Ga2Si2O7 (010) surface (space group P21/c), 4.7 Å slab; GW (G₀W₀@r2SCAN); computed band gap 6.14 eV
VHfNbC3 (space group P3m1); hybrid DFT (HSE06); computed band gap 0.00 eV
Hf3ZrSe4H8 (space group R3m); AM05; computed band gap 0.22 eV
W5RuPt4 (space group P4/mmm); DFT (r2SCAN); computed band gap 0.00 eV
TiCo2Si (space group Fm-3m); PBEsol+SOC; computed band gap 0.00 eV
RhCo (001) surface (space group P2/m), 6.3 Å slab; DFT (LDA); computed band gap 0.00 eV
Ta3Ge2 (space group P4/mbm), (100) surface, 13.6 Å film; HSE03; computed band gap 0.00 eV
BaCaIrGa (11-20) surface (space group R3m), 8.6 Å slab; hybrid DFT (HSE06); computed band gap 0.00 eV
Ba8Ca (001) surface (space group I4/mmm), 9.4 Å slab; DFT (PBEsol); computed band gap 0.00 eV
TiBi2 (space group I4/mcm); r2SCAN+rVV10; computed band gap 0.00 eV
FrZnI3 (010) surface (space group Cmc21), 7.4 Å slab; hybrid DFT (HSE06); computed band gap 4.30 eV
ScRuNiSi2 (100) surface (space group I-4m2), 11.5 Å slab; hybrid DFT (HSE06); computed band gap 0.00 eV